Calculated properties

Q: What does transition-state theory on r2SCAN+rVV10 give for a single Fe adatom on Rh(100) (remark: this method missed its lab check on barriers; the program warned about an electronic state)?
A: The jump rate per path along the easiest diffusion direction at 25 °C is 0.00065 s⁻¹, the jump rate per path along the easiest diffusion direction at 100 °C is 0.96 s⁻¹, the jump rate per path along the easiest diffusion direction at 250 °C is 3900 s⁻¹ and the jump rate per path along the easiest diffusion direction at 400 °C is 390000 s⁻¹.

Task: estimate the transition-state theory on rev-vdW-DF2 result for a single Au adatom on monolayer MoS2 under 3% of biaxial tension (remark: the same calculation in r2SCAN+rVV10 missed its lab check on barriers; the prefactor is assumed, and may be tenfold off; only a scale, as the barrier is under 3 kT).
Answer: jump rate per path along the easiest diffusion direction at 25 °C 1.3e+12 s⁻¹, jump rate per path along the easiest diffusion direction at 100 °C 2.2e+12 s⁻¹, jump rate per path along the easiest diffusion direction at 250 °C 4.4e+12 s⁻¹ and jump rate per path along the easiest diffusion direction at 400 °C 6.9e+12 s⁻¹

Q: What does transition-state theory on PBEsol with r2SCAN+rVV10's prefactor give for an isolated silver adatom on the (110) surface of tantalum subjected to 1.5% tensile biaxial strain (remark: not checked against measurements)?
A: The jump rate per path along the easiest diffusion direction at 25 °C is 7.1e+06 s⁻¹, the jump rate per path along the easiest diffusion direction at 100 °C is 7.7e+07 s⁻¹, the jump rate per path along the easiest diffusion direction at 250 °C is 1.2e+09 s⁻¹ and the jump rate per path along the easiest diffusion direction at 400 °C is 5.2e+09 s⁻¹.

Q: What does transition-state theory on RPBE with r2SCAN+rVV10's prefactor give for a single Ti adatom on bare CoSi2(111), ending in a Si-Co-Si trilayer (remark: the same calculation in r2SCAN+rVV10 missed its lab check on barriers)?
A: The jump rate per path along the easiest diffusion direction at 25 °C is 4.4e-15 s⁻¹, the jump rate per path along the easiest diffusion direction at 100 °C is 1.3e-09 s⁻¹, the jump rate per path along the easiest diffusion direction at 250 °C is 0.0022 s⁻¹ and the jump rate per path along the easiest diffusion direction at 400 °C is 6.4 s⁻¹.

Task: estimate the transition-state theory on r2SCAN+rVV10 result for a single Y adatom on clean GaN(10-10) (remark: this method missed its lab check on barriers; the adatom is metastable, as it's lower once it enters or rearranges the surface).
Answer: jump rate per path along the easiest diffusion direction at 25 °C 0.0081 s⁻¹, jump rate per path along the easiest diffusion direction at 100 °C 7.7 s⁻¹, jump rate per path along the easiest diffusion direction at 250 °C 19000 s⁻¹ and jump rate per path along the easiest diffusion direction at 400 °C 1.5e+06 s⁻¹

Task: estimate the transition-state theory on r2SCAN+rVV10 result for an isolated In atom on TiN(111) precovered with 1 ML of NH at the next-layer N positions (remark: this method missed its lab check on barriers; an idealized termination).
Answer: jump rate per path along the easiest diffusion direction at 25 °C 1.2e+08 s⁻¹, jump rate per path along the easiest diffusion direction at 100 °C 9e+08 s⁻¹, jump rate per path along the easiest diffusion direction at 250 °C 8.7e+09 s⁻¹ and jump rate per path along the easiest diffusion direction at 400 °C 3.1e+10 s⁻¹

Q: What does transition-state theory on HSE06//r2SCAN+rVV10 with r2SCAN+rVV10's prefactor give for a single adatom of Cr on a one-layer-thick MoSe2 sheet (remark: the same calculation in r2SCAN+rVV10 missed its lab check on barriers; only a scale, as the barrier is under 3 kT)?
A: The jump rate per path along the easiest diffusion direction at 400 °C is 3.3e+11 s⁻¹.

Task: estimate the transition-state theory on r2SCAN+rVV10 result for a single cobalt adatom supported on monolayer HfSe2 in the 1T phase (remark: this method missed its lab check on barriers; may depend on the cell and k-mesh; assumes that the spin changes freely along the path; functionals disagree on its spin).
Answer: jump rate per path along the easiest diffusion direction at 25 °C 0.62 s⁻¹, jump rate per path along the easiest diffusion direction at 100 °C 240 s⁻¹, jump rate per path along the easiest diffusion direction at 250 °C 220000 s⁻¹ and jump rate per path along the easiest diffusion direction at 400 °C 9.4e+06 s⁻¹